Calculations on CsKBr2 [R-3m] (at 2 GPa) with PET-OMAD-S (machine-learned potential) yield a Voigt–Reuss–Hill shear modulus of 7.73 GPa, a Hill-averaged Young's modulus of 20.82 GPa, a single-crystal elastic constant C11 of 31.88 GPa, a single-crystal elastic constant C12 of 13.08 GPa, a single-crystal elastic constant C13 of 21.72 GPa and a single-crystal elastic constant C33 of 30.27 GPa.

Calculations on Sr2HfTiO6 [I4/m] with DFT-PBEsol yield a lattice parameter along the a axis of 5.601 Å, a cell length c of 8.042 Å, a calculated density of 6.552 g/cm3 and a mean nearest-neighbour distance of 2.098 Å.